Computed values

* Ga2Hf2C (P-3m1, trigonal): DFT-r2SCAN net spin moment 0.00 μB/atom
* Cu2Ti3Ge3 (P6_3/mcm, hexagonal): DFT-r2SCAN net spin moment 0.00 μB/atom